DFT results

Calculations on an O atom (bonded to 2 In, 1 Ga and 1 Zn; 3.94 Å from the defect) at an O vacancy holding one H (charge -1; as H on metal; the missing O was bonded to 1 Ga and 2 Zn; nearest metals Zn at 1.4 Å, Ga at 1.8 Å, Zn at 2.0 Å, Zn at 3.4 Å and In at 3.6 Å) in amorphous In-Ga-Zn oxide (In:Ga:Zn = 1:1:4) with r2SCAN (remark: such values missed their lab check; a learned potential made the glass; it may ionize in a larger cell; metals trap two of the electrons, and in HSE06 such forms are almost never as stable as charge +1) yield a C_Q(¹⁷O) of 3.62 MHz and a η (EFG) of 0.66.